BiGe₂NbO₆ (R3) | rVV10 | bulk modulus: 44 GPa
ordered La₂Se₂.₅S₀.₅ (P1̄) | r²SCAN | bulk modulus: 40 GPa
CuHfSc₂ (P4/mmm) | MACE-MPA-0 (machine-learned potential) | bulk modulus: 76 GPa
ordered In₀.₅Ga₀.₅Sb₀.₂₅As₀.₇₅ (Cm) | PET-OMat-S (machine-learned potential) | bulk modulus: 50 GPa
NaAg3HfS4 (P-43m) | MACE-MPA-0 (machine-learned potential) | bulk modulus: 32 GPa
AlInTe₃ (P2₁/m) | GGA-PBEsol | bulk modulus: 15 GPa
BiCa₃H₃Sb₂Zn₃ (R3) | GGA-PBEsol | bulk modulus: 49 GPa
F₆GaIn₂Na (R3̄m) | PET-MAD-S 1.6 (machine-learned potential) | bulk modulus: 53 GPa